Simulation summary

formula; symmetry; case; theory; cubic anharmonicity of the forces at classical thermal amplitudes as a percentage of the harmonic term; percentage share of four-phonon interactions in the scattering of heat-conducting phonons; coherences' conductivity κ_C as a percentage of total lattice thermal conductivity
K2Sn2Se5; C2/c; at 300 K; r2SCAN+rVV10; 21; 13; 24
Ca12Be17O29; F-43m; at 300 K; r²SCAN; 15; 4; 11